Computed values

Calculations on the reaction O-SiI3* + H2O → O-SiI2(OH)* + HI (co-reactant's ligand exchange; following O-H* + SiI4 → O-SiI3* + HI; the grafted Si is bonded to one O of the surface) on hydroxylated α-cristobalite SiO2(101) (single silanols, 4.9 OH/nm²) (1.63 nm² cell) with transition-state theory on HSE06-D3(BJ)//r2SCAN+rVV10 with a CCSD(T) cluster correction (remark: r2SCAN+rVV10 missed its lab check on barriers) yield a log10 of the barrier-crossing rate in s⁻¹ per vacant site from the gas phase at 100 °C and 1 Torr of -3.5, a log10 of the barrier-crossing rate in s⁻¹ per vacant site from the gas phase at 200 °C and 1 Torr of -2.6, a log10 of the barrier-crossing rate in s⁻¹ per vacant site from the gas phase at 300 °C and 1 Torr of -2.1, a log10 of the barrier-crossing rate in s⁻¹ per vacant site from the gas phase at 400 °C and 1 Torr of -1.6, a log10 k for the surface reaction of the adsorbed reactant (k in s⁻¹, 100 °C) of -1.5 and a log10 k for the surface reaction of the adsorbed reactant (k in s⁻¹, 200 °C) of 1.2. Calculations on the etch step (*N)2(*NH)SiH + HCl(g) → (*N)2(*NH)SiCl + H2(g) (HCl replacing H) on β-Si3N4(0001) with 6.0 NH2 and 6.0 NH per nm² (1.50 nm² cell) with transition-state theory on HSE06-D3(BJ)//r2SCAN+rVV10 with a ωB97M-V cluster correction (remark: r2SCAN+rVV10 missed its lab check on barriers; a higher saddle may lie on the way) yield a log₁₀ of the barrier-crossing rate (s⁻¹ per free site) from the gas phase at 250 °C and 1 Torr of -6.7 and a log₁₀ of the barrier-crossing rate (s⁻¹ per free site) from the gas phase at 600 °C and 1 Torr of -2.7. With transition-state theory on r2SCAN+rVV10, we obtain for the reaction S-H* + TiCl4 → S-TiCl3* + HCl (first ligand exchange) on SH/H-terminated Ge(100)-(2×1), one of each per dimer, with all SH groups on the same side of the dimer row (1.28 nm² cell) (remark: this method missed its lab check on barriers) a log10 r (r in s⁻¹ per free site), from the gas phase at 1 Torr and 100 °C of -3.1, a log10 r (r in s⁻¹ per free site), from the gas phase at 1 Torr and 200 °C of -2.3, a log10 r (r in s⁻¹ per free site), from the gas phase at 1 Torr and 300 °C of -1.8, a log10 r (r in s⁻¹ per free site), from the gas phase at 1 Torr and 400 °C of -1.4, a log10 k (s⁻¹) for barrier crossing from the adsorbed state, 100 °C of 3.7 and a log10 k (s⁻¹) for barrier crossing from the adsorbed state, 200 °C of 5.6. Calculations on the etch step (*Si)3Si(OH) + HCl(g) → (*Si)2SiCl(OH) + *SiH (HCl breaking the Si-Si back bond) on OH-terminated Si(111) (one OH per top-layer Si) (1.15 nm² cell) with transition-state theory on HSE06-D3(BJ)//r2SCAN+rVV10 (remark: r2SCAN+rVV10 missed its lab check on barriers; a higher saddle may lie on the way; a lower path may exist; the saddle covers only a later part of the step) yield a log₁₀ of the barrier-crossing rate (s⁻¹ per free site) from the gas phase at 25 °C and 1 Torr of -15.1, a log₁₀ of the barrier-crossing rate (s⁻¹ per free site) from the gas phase at 250 °C and 1 Torr of -7.6, a log₁₀ of the barrier-crossing rate (s⁻¹ per free site) from the gas phase at 600 °C and 1 Torr of -3.4, a log₁₀ of the surface reaction rate constant k (s⁻¹) from the adsorbed state at 25 °C of -13.3, a log₁₀ of the surface reaction rate constant k (s⁻¹) from the adsorbed state at 250 °C of -1.9 and a log₁₀ of the surface reaction rate constant k (s⁻¹) from the adsorbed state at 600 °C of 4.2.